compound, symmetry, system, method, remark, result
Ir_Ti in the outermost atomic layer of Ti(0001), -, -, rev-vdW-DF2, "this method missed its lab check on pure metals; magnetic, but relaxed without spin", Ir_Ti defect formation energy with chemical potentials from solid Ir and solid Ti -1.65 eV; segregation energy E_seg with respect to the same type of site at a depth of 4.5 Å (negative if this site is favoured) -0.16 eV
HfN, No. 225, "He interstitial migration, in a 1 bar helium atmosphere, treated as a dilute solid solution with no compound phases", r2SCAN + harmonic transition-state theory, not checked against measurements, log₁₀ of the permeability Φ (atoms m⁻¹ s⁻¹) at 100 °C -58.4; log₁₀ of the permeability Φ (atoms m⁻¹ s⁻¹) at 400 °C -25.2; log₁₀ of the permeability Φ (atoms m⁻¹ s⁻¹) at 800 °C -9.8
"step in which adsorbed cyclo[CH(SiCl₃)CHCHCHCH] gives up Cl to the Si-terminated ZrSi₂(021) surface (axes c < a < b), leaving cyclo[CH(SiCl₂)CHCHCHCH]*", -, -, optB88-vdW//rev-vdW-DF2, the same calculation in rev-vdW-DF2 missed its lab check; DFT didn't follow the whole path, barrier height from the adsorbed reactant to the transition state 1.25 eV; energy of the activated complex relative to the reactant in the gas phase -0.27 eV
gaseous Cr(CO)5(N2)⁺, -, "doublet, cation of: pentacarbonyl(dinitrogen)chromium", ωB97X-D3(BJ), -, minimum Cr–C distance between central atom and ligand 1.990 angstrom; largest Cr–C separation between centre and ligand 1.996 angstrom; distance from the chromium centre to a ligand nitrogen atom 2.093 angstrom; smallest ∠(C–Cr–C) 85 °; largest ∠C–Cr–C 180 °; smallest C–Cr–N valence angle 90 °
4H-SiC, -, "vanadium-for-Si substitution, 4H polytype, charge +1, on the Si site with 4 C at 1.89 to 1.90 Å, atom: C with 1 V at 1.91 Å and 3 Si at 1.91 Å, 1.9 Å from the defect", PBEsol ΔSCF on r2SCAN geometries, such values missed their lab check, ΔE_B(C 1s) relative to the same site in the perfect lattice 0.45 eV; C 1s core-level binding energy shift relative to the average over C sites in the perfect crystal 0.43 eV
YAl3N4, Cm, "Be on Al's site, an ordered alloy, on the 2a site with 4 N neighbours at a mean 1.92 Å", HSE, the carriers may be the host's own; a charge may not be stable; the host's gap may be too narrow; not checked against measurements, (+3/+2) triple donor level above the valence band 0.42 eV; (+3/+2) triple donor level below the conduction band 3.31 eV
Ca-doped wurtzite ZnO with Ca on 50% of cation sites, -, "stress-free, Zn₂₄Ca₂₄O₄₈ SQS supercell, one configuration, monodomain", r2SCAN+rVV10, -, "clamped-ion contribution to the piezoelectric constant e33 -0.29 C m⁻²; e33, ionic part 2.64 C m⁻²; clamped-ion elastic stiffness C33 205 GPa"
monoclinic HfO₂(001) slab confined between the (001) faces of two Ti₃AlC electrodes, -, added F atom (bonded to 1 Al at 1.90 Å and 4 Ti at 2.13 to 2.17 Å; 4.1 Å into the electrode from the electrode's outer plane) at interstitial F (4.1 Å into the electrode from the electrode's outer plane) in a stack, r2SCAN ΔSCF, atoms' shifts narrowly missed their lab check; one small model of the interface; the stack's own moments are left out, "F 1s BE (vs. E_F, calibrated to one measured line) 687.51 eV"
bare Mo(110) surface, -, "surface Mo atom (bonded to 10 Mo, and to 2 C and Co of the adsorbate; 0.2 Å above the adsorbate-free surface's top heavy atom; one of 3 alike) beside intact adsorbed CoCp2, surface coverage 0.89 nm⁻²", r2SCAN+rVV10, "partly dissociated, with a bond stretched by over 18%", d_min(Mo–Mo) 2.68 angstrom; max. Mo-Mo bond distance 3.23 angstrom; minimum Mo–C bond distance to the adsorbed species 2.26 angstrom; longest Mo–C bond length to the adsorbate 2.40 angstrom; interatomic distance of the Mo-Co bond (substrate to adsorbate) 2.88 angstrom
Si-CH₃-terminated α-cristobalite SiO₂(101) at 4.9 groups nm⁻², -, "etch step (*O)3Si(CH3) + HF(g) + HF(g) → (*O)2SiF(CH3) + *OH + HF(g) (HF breaking the Si-O back bond, with a second HF as the proton's relay), lateral cell size: 1.63 nm²", HSE06-D3(BJ)//r2SCAN+rVV10 with a ωB97M-V cluster correction, r2SCAN+rVV10 missed its lab check on barriers; a higher saddle may lie on the way; the saddle covers only a later part of the step, reaction barrier measured from the adsorbed initial state 1.32 eV; ΔE_TS vs. isolated reactants 0.49 eV
Ga_As point defect near the interface of a coherent Al₀.₂₅Ga₀.₇₅As epilayer on GaAs(001), -, "0.9 Å deep in GaAs, measured from interface 1, 4-fold coordinated by Ga", HSE, one site in one model; this method missed its lab check, "A_iso(69Ga) of the atom with the highest spin population, q = +1 -95.8 MHz"
amorphous InGaO_x (In/Ga = 3/1), -, "O atom (bonded to 3 In and 1 Ga; 3.41 Å from the defect) at interstitial H (charge +1; as a hydroxyl; nearest metals Ga at 2.5 Å, In at 2.5 Å, In at 2.6 Å, In at 2.6 Å and In at 3.1 Å)", HSE06 on r2SCAN geometries, such values missed their lab check; a learned potential made the glass, ¹⁷O quadrupole coupling constant (C_Q) -3.09 MHz
ZB GaAs, -, "defect pair of a Si-for-Ga substitution and a Be-for-Ga substitution, charge 0, Cs symmetry, local vibrational mode: the 6th highest of 6", r²SCAN, -, fractional contribution of the defect's silicon atom to the kinetic energy of the mode 0.80; fraction of the mode's kinetic energy on one As atom 2.41 Å from the defect Si atom 0.06; KE(As)/KE(mode) for As at 2.40 Å from defect Si (higher ratio of 2 such atoms) 0.05; KE(As)/KE(mode) for As at 2.40 Å from defect Si (lower ratio of 2 such atoms) 0.04; vibration angle of the defect's Si atom from a ⟨100⟩ direction 8 °
Nb-doped 2H-MoTe₂ (P63/mmc) with 4.17% of Mo sites substituted (5.4×10²⁰ cm⁻³), -, "bulk layered material, ordered neutral dopants, lattice constants fixed at pristine r2SCAN+rVV10 values, SOC neglected", LAK on r2SCAN+rVV10 geometries, not checked against measurements, "band velocity at the Fermi surface normalized to the undoped band's (corrected for the dopant array's band folding) 0.94; Fermi-surface spectral weight of the unfolded band 81 %; Nb-projected weight of the band at E_F 5.3 %; band weight on replaced host atom (undoped, at FS) 2.9 %"
anatase TiO₂, -, "Cr-for-Ti substitution, charge +2, spin 1, about Cs symmetry, nucleus: O with 1 Cr at 1.62 Å and 2 Ti at 2.18 to 2.30 Å, 1.62 Å from the atom with the most spin", HSE, "a lower, rearranged state exists; the ground state is unsure", ¹⁷O A_iso 7.54 MHz; ¹⁷O anisotropic HFCC A_aniso (A∥ = A_iso + 2A_aniso) 4.84 MHz; eQV_zz/h at the ¹⁷O nucleus 1.42 MHz; electric field gradient asymmetry parameter 0.66; Voronoi spin population of the atom -0.154 electrons; s-orbital spin population in the atom's PAW sphere -0.003 electrons
self-trapped holes (a peroxide at charge +2) in amorphous Ga-Zn oxide (Ga:Zn = 5:1), -, "at most a few Å from an O site at E_VBM, starting coordination 3 × Ga (r = 1.82, 1.86, 1.92 Å), μ_e at the CBM, vs. the perfect film", HSE, "a learned potential made the glass; not checked against measurements, and a related check on crystals missed; one site in one model", defect formation energy E^f[X^q] for q = +2 5.24 eV